formula	space group	case	theory	remark	result
N substituting for O near the a-Al2O3/a-InGaZnO4 interface	-	0.4 Å into the amorphous Al2O3 from interface 2, at a site bonded to 2 Al + 2 In	DFT-HSE06	one site in one model; includes a wider rearrangement of the stack; an unsure charge correction; this method missed its lab check; includes rebonding	ΔQ (+4/+2) 14.1 amu^½ Å
H2O on Ru(0001) with 6.9 preadsorbed CH3 per nm²	-	1.02 nm² cell	rev-vdW-DF2	-	nearest-neighbour O_ads–Ru_surf distance 2.35 Å; O–H bond distance in the adsorbate 0.98 Å
α-cristobalite SiO2(101) with 4.9 single silanols per nm²	-	band of the antisymmetric C-H stretch of CH3 bonded to N (the lower in wavenumber of 2 such; 5 modes per cell) at the reacting site after the step B-O-H* + Hf(NMe2)4 → B-O-Hf(NMe2)3* + HNMe2 (earlier: BCl3 binds at O-H and loses Cl as HCl, then H2O replaces the grafted group's Cl with OH, releasing HCl (twice)), 1.6 nm² cell	rev-vdW-DF2	the product may have lower forms	average bond length for the stretching mode 1.110 Å
diamond-cubic germanium	Fd-3m	substitutional Ga neighboring substitutional Sb, in its lowest form at each charge	DFT-HSE06	-	lowest principal elastic dipole moment at charge 0 (positive sign: defect expands the lattice) 5.1 eV; intermediate eigenvalue of the elastic dipole tensor in charge state 0 (positive for lattice expansion) 5.4 eV; largest eigenvalue of the defect force-dipole tensor at charge 0 (positive when the defect expands the lattice) 5.4 eV
cubic gallium monoarsenide	-	Ga-on-As antisite defect, net spin 3 μB at charge +1 and 2 μB at charge 0	DFT-HSE06	the spin is unsure; such barriers missed their lab check, and real ones can be far lower	ΔEb for e⁻ capture (Marcus), initial charge state +1 0.95 eV; classical activation energy for hole capture at charge 0, from the CC diagram 0.02 eV; hole capture barrier from Marcus theory (initial charge state 0) 0.02 eV
interstitial Co in amorphous ZrO2	-	charge +2, mean over cells' lowest sites	DFT-r2SCAN	a learned potential made the glass	QTAIM charge of Co 1.34 e; total magnetisation 3 μ_B
hafnium(IV) oxide (HfO2)	Pca21	Al substituting for Hf neighboring a missing O atom, charge 0, spin 1/2, on the O site with 4 Hf at a mean 2.18 Å, about C1 symmetry, nucleus: O with 4 Hf at 2.12 to 2.22 Å, 2.21 Å from the atom with the most spin	DFT-HSE06	the electron may be partly the host's own	¹⁷O principal hyperfine coupling constant (smallest in magnitude) -10.2 MHz; oxygen-17 hyperfine interaction tensor eigenvalue with the middle absolute value -10.3 MHz; principal component of A(¹⁷O) with the largest absolute value -21.8 MHz; core-polarization contribution to the ¹⁷O isotropic hyperfine coupling constant 2.16 MHz
ordered Hf0.5Zr0.5O2	Pc	Zn substituting for Hf, net spin 0 μB at charge 0 and 1 μB at charge -1	DD-r²SCAN	one charge is never the lowest (negative U)	ΔQ (0/-1) 6.19 amu^½ Å; maximum atomic displacement between charge states 0 and -1 1.04 Å